DFT results

When Ti3TaGa2C2 (space group P3m1) is calculated with DFT-PBEsol, the wavenumber of the lowest-lying optical phonon at the Brillouin zone centre (negative if imaginary) is 81.25 cm⁻¹, the 300 K lattice-scattering resistivity in the basal plane is 23.51 μΩ·cm, the phonon-limited electrical resistivity ρc at 300 K is 49.26 μΩ·cm, the λe-ph is 0.366 and the electronic MFP λe (T = 300 K) is 8.822 nm. When SrCaI4 (space group #10) (-2% biaxial strain in the (100) plane) is calculated with SevenNet-0+D3(BJ) (machine-learned potential), the wavenumber of the lowest-lying optical phonon at the Brillouin zone centre (negative if imaginary) is 35.57 cm⁻¹. When SrCuAgSiSSe3 (space group #1) (on the lattice of SrCuAgGeSSe3) is calculated with DFT-r2SCAN, the wavenumber of the lowest-lying optical phonon at the Brillouin zone centre (negative if imaginary) is 27.88 cm⁻¹. When YPd2Cd (space group #194) (at 9 GPa) is calculated with DFT-HSE06, the wavenumber of the lowest-lying optical phonon at the Brillouin zone centre (negative if imaginary) is 58.37 cm⁻¹.